LaBN₂ in P1̄ was studied in G0W0 with the Bethe-Salpeter equation (from r2SCAN), where its lowest G₀W₀-BSE excitation energy at Q = 0 equals 3.58 eV and its calculated E_b of the optical-gap exciton equals 0.25 eV.
Within G0W0 with the Bethe-Salpeter equation (from r2SCAN), LiBS₃ in P2₁/c is found to have a lowest G₀W₀-BSE excitation energy at Q = 0 of 3.11 eV and a calculated E_b of the optical-gap exciton of 0.88 eV.
Within G0W0 with the Bethe-Salpeter equation (from r2SCAN), BiTeO₄ in Cc is found to have a lowest G₀W₀-BSE excitation energy at Q = 0 of 3.89 eV and an E_b (lowest singlet exciton, G0W0 QP levels) of 0.41 eV.
MgGeAs2 in I-42d was studied in G0W0 with the Wannier-Mott model (from r2SCAN), where its lowest G₀W₀-BSE excitation energy at Q = 0 equals 1.69 eV.